Simulation summary

[r²SCAN+rVV10] Co(0001) (clean surface), trichloro(cyclopentadienyl)hafnium adsorbed, 0.84 nm² cell: closest Hf···Co contact, Hf of the molecule to Co of the surface = 2.62 Å, closest Cl···Co contact, Cl of the molecule to Co of the surface = 2.41 Å, maximum relative elongation of the molecule's Hf–Cl bonds on adsorption = 13 %, Bader charge of the adsorbate = -0.37 e